First-principles data

According to LAK on r²SCAN geometries, a Ga atom (bonded to 4 O; 2.39 Å from the defect) at interstitial H (charge +1; as a hydroxyl; nearest metals Ga at 2.4 Å, In at 2.5 Å, In at 2.5 Å, Zn at 2.7 Å and Ga at 2.9 Å) in a-In–Ga–Zn–O with cation ratio In:Ga:Zn = 1:3:2 (remark: such values missed their lab check; a learned potential made the glass) has a ⁷¹Ga quadrupolar coupling constant C_Q of 19.1 MHz. According to RPBE//rev-vdW-DF2, CH2OH adsorbed on the MeCp-precovered Ir(211) surface (1.6 MeCp/nm²) (slab area 1.82 × 10⁻¹⁴ cm² per cell) (remark: the same calculation in rev-vdW-DF2 missed its lab check on clean surfaces) has an E_f [CH4(g)/H2O(g)/H2(g) reference] of 1.18 eV.